DFT results

Crystal & Symmetry & System & Functional & Remark & Formation energy [eV/atom] & measured \\
\hline
Ta6NbMo5 & Immm & - & HSE & - & -0.2 & - \\
CdCuAs & I4_1md & - & r²SCAN & - & 0.1 & - \\
Ru2Ni3PtAl6 & P4/mmm & - & PET-OMat-S (machine-learned potential) & - & -0.7 & - \\
V2Ni3 & I4/mmm & - & RPA@r²SCAN & - & -0.1 & - \\
RhLi7 & Fm-3m & - & r²SCAN & - & 0.0 & - \\
LaPtAsO & P4/nmm & - & TM & doubtful: it includes the strain energy of another functional's geometry & -1.9 & - \\
Rh2CoAl3 & P4/mmm & - & HSE & doubtful: it includes the strain energy of another functional's geometry & -1.1 & - \\
LuPd3Au & P1 & P1 order with 44% unlike pairs & HSE & doubtful: it includes the strain energy of another functional's geometry & -0.8 & - \\
Ta2Mo5 & C2/m & - & r²SCAN+SOC & doubtful: it includes the strain energy of another functional's geometry & -0.2 & - \\
lanthanum aluminate & P3m1 & - & r²SCAN & - & -3.0 & La2Al2O6 (R-3c): formation enthalpy = -3588 kJ/mol (298 K) \\
Sn3ZnN2 & P6_3/mmc & - & OFR2 & doubtful: it includes the strain energy of another functional's geometry & 0.3 & - \\
Ba2SrHf3O9 & P4/mmm & - & GGA-PBEsol & - & -3.5 & - \\
TiPtSi2 & Pmmm & - & GGA-PBEsol & - & -0.7 & - \\
CsIH6 & R-3m & - & GGA-PBEsol & - & 0.6 & - \\
Ir3PbB & R-3m & - & GGA-PBEsol & - & 0.0 & - \\
SnSi2 & P6/mmm & - & PET-MAD-S 1.6 (machine-learned potential) & doubtful: it relaxed to a cell whose proportions differ from the given one's by over 8% & 0.6 & - \\